Calculated properties

Task: estimate the r2SCAN meta-GGA result for Cr7Ta6 [R-3m, #166].
Answer: mean interband ε2 from 800 to 2500 nm 45

Q: What does r2SCAN meta-GGA give for Pt2Pd2La3Ge4 [Immm, #71]?
A: The mean interband ε2 from 800 to 2500 nm is 30.

Q: What does r2SCAN meta-GGA give for Ir4Rh5W [P1, #1]?
A: The mean interband ε2 from 800 to 2500 nm is 106.

Q: What does r2SCAN meta-GGA give for SnZr6Sb2 [P-62m, #189]?
A: The mean interband ε2 from 800 to 2500 nm is 38.